Simulation summary

formula & space group & case & method & remark & electron band mass [m0] \\
\hline
Pb2TiHfO6 & P4/mmm & pressurized to 2 GPa & LDA+U & doubtful & 0.79 \\
CuC5N3H4S & P2_1 & pressurized to 2 GPa & r²SCAN+D3(BJ) & doubtful & 3.71 \\